First-principles data

SiH2Cl2 on hydroxyl-covered α-Al2O3 (1-102) with μ1-OH and bridging OH densities of 4.1 and 4.1 nm⁻², respectively, adsorbed without dissociation, 0.82/nm² by r2SCAN+rVV10 (remark: not checked against measurements; at best metastable, as a reacted form is lower in r2SCAN+rVV10) => adsorption energy, defined as E(adsorbate/surface) − E(surface) − E(free adsorbate) -1.63 eV
Hf(NMe2)4 adsorbed on amorphous Ta2O5 with 4.7 OH per nm², adsorbed without dissociation, 0.79/nm² by HSE06-D3//r2SCAN+rVV10 (remark: not checked against measurements; one small patch, and a learned potential made the glass; the surface is metastable, as it has a lower form; at best metastable, as a reacted form is lower in r2SCAN+rVV10) => adsorption energy, defined as E(adsorbate/surface) − E(surface) − E(free adsorbate) -2.16 eV
MoO2(acac)2 adsorbed on Mo(321) precovered with 5.4 CH3 per nm², 1.67 nm² cell, acac: acetylacetonate by r2SCAN+rVV10//rev-vdW-DF2 (remark: the same calculation in rev-vdW-DF2 missed its lab check on clean surfaces; the layer rearranges into a higher form than its reference, and a lower one may exist; the search may have missed a lower arrangement of the layer) => energy of adsorption (negative = exothermic) -5.49 eV
CH3* on Si-terminated tetragonal MoSi2(112) with I* preadsorbed at 5.6 nm⁻², supercell area of 1.24 nm² by optB88-vdW//rev-vdW-DF2 (remark: the same calculation in rev-vdW-DF2 missed its lab check on clean surfaces; the surface itself rearranges; the search may have missed a lower arrangement of the layer) => energy of adsorption (negative = exothermic) -2.03 eV, E_ads − E_ads(clean surface), positive if weaker 0.79 eV
Si2H6 adsorbed on fluorinated anatase TiO2(101), with 5.2 terminal F and 5.2 bridging F per nm², coverage 0.86 per nm², intact by r2SCAN+rVV10 (remark: not checked against measurements; at best metastable, as a reacted form is lower in r2SCAN+rVV10) => adsorption energy, defined as E(adsorbate/surface) − E(surface) − E(free adsorbate) -0.29 eV
atomic Cl adsorbate on Si-terminated IrSi(011), indexed with b < a < c, with a preadsorbed P density of 10.2 per nm², supercell area of 1.57 nm² by optB88-vdW//rev-vdW-DF2 (remark: the same calculation in rev-vdW-DF2 missed its lab check on clean surfaces; the surface itself rearranges; the layer rearranges into a higher form than its reference, and a lower one may exist; an adsorbed state may be short-lived) => energy of adsorption (negative = exothermic) -2.59 eV, E_ads − E_ads(clean surface), positive if weaker 1.02 eV
SiCl4 adsorbed on Si-terminated MnP-type RhSi(011) (axes b < a < c) precovered with 10.1 F per nm², supercell area of 1.58 nm² by RPBE//rev-vdW-DF2 (remark: the same calculation in rev-vdW-DF2 missed its lab check on clean surfaces; the surface itself rearranges; the layer rearranges into a lower form than its reference; the layer has a lower arrangement that the search missed; may include a further rebuilding of the surface) => energy of adsorption (negative = exothermic) 0.43 eV, E_ads − E_ads(clean surface), positive if weaker 0.15 eV
SiH2(NHtBu)2 adsorbed on bare Si0.5Ge0.5(100), with buckled dimers (p(2×2)), coverage 0.41 per nm², intact by rev-vdW-DF2//r2SCAN+rVV10 (remark: the same calculation in r2SCAN+rVV10 missed its lab check; one random arrangement of the alloy; at best metastable, as a reacted form is lower in r2SCAN+rVV10) => adsorption energy, defined as E(adsorbate/surface) − E(surface) − E(free adsorbate) -1.33 eV
Rh(EtCp)(chd) adsorbed on Rh(111) precovered with 7.6 O per nm², 1.57 nm² cell, chd: 1,3-cyclohexadiene by rev-vdW-DF2 (remark: this method missed its lab check on clean surfaces; the layer rearranges into a lower form than its reference; includes a transfer of charge that depends on the cell, and is probably overstated; the layer has a lower arrangement that the search missed; the search may have missed a lower arrangement of the layer) => energy of adsorption (negative = exothermic) -1.24 eV
W(NtBu)2(NMe2)2 adsorbed on Si(111), with one Cl on each top Si atom, adsorbed without dissociation, 0.65/nm² by RPBE-D3//r2SCAN+rVV10 (remark: not checked against measurements; the gap nearly closes, so it's sensitive to the cell and method) => adsorption energy, defined as E(adsorbate/surface) − E(surface) − E(free adsorbate) -0.61 eV
CH4 on MgO(111) after fluorination, bearing 13.1 bridging F per square nanometre, adsorbed without dissociation, 1.09/nm² by ωB97M-V//r2SCAN+rVV10 (remark: not checked against measurements) => adsorption energy, defined as E(adsorbate/surface) − E(surface) − E(free adsorbate) -0.11 eV
Al(N(CH3)2)2(iPr-amd) adsorbed on Al/Cu-terminated θ-CuAl2(101), iPr-amd: N,N'-diisopropylacetamidinate by RPBE//rev-vdW-DF2 (remark: the same calculation in rev-vdW-DF2 missed its lab check) => energy of adsorption (negative = exothermic) 0.20 eV, formation energy (reference phases: Al(s), CH4(g), NH3(g), H2(g)) 11.93 eV
Ru(Me-amd)2(CO)2 adsorbed on Al-terminated RuAl(100) precovered with 22.3 Ru per nm², 1.61 nm² cell, Me-amd: N,N'-dimethylacetamidinate by rev-vdW-DF2 (remark: this method missed its lab check on clean surfaces; an adsorbed state may be short-lived; the search may have missed a lower arrangement of the layer) => energy of adsorption (negative = exothermic) -6.71 eV
Al(CH3)2Cl* on Al/Ir-terminated IrAl(110) precovered with 3.9 Al*/nm², supercell area of 1.02 nm² by rev-vdW-DF2 (remark: this method missed its lab check on clean surfaces; it may split as it lands) => energy of adsorption (negative = exothermic) -1.73 eV, E_ads − E_ads(clean surface), positive if weaker 0.19 eV
Sc(MeCp)3 adsorbed on Al/Sc-terminated Al3Sc(111) precovered with 15.3 Al per nm², supercell area of 2.03 nm² by RPBE//rev-vdW-DF2 (remark: the same calculation in rev-vdW-DF2 missed its lab check on clean surfaces; the surface itself rearranges) => energy of adsorption (negative = exothermic) 0.01 eV, E_ads − E_ads(clean surface), positive if weaker 0.15 eV
Si2H6 adsorbed on Ge(100)-(2×1), with one OH and one H on each dimer, and every OH on the same side of the row, coverage 0.78 per nm², intact by r2SCAN+rVV10 (remark: not checked against measurements; at best metastable, as a reacted form is lower in r2SCAN+rVV10) => adsorption energy, defined as E(adsorbate/surface) − E(surface) − E(free adsorbate) -0.47 eV